At the DFT (PBE) level, ordered Na0.5Li0.5IrO2 [P2/m] shows a ⟨dNN⟩ (Ir site, 6-fold coordination) of 2.101 Å.
At the DFT (PBE) level, Ge1 Ir1 Pt5 Si5 [Pm] shows a ⟨dNN⟩ (Ir site, 6-fold coordination) of 2.483 Å.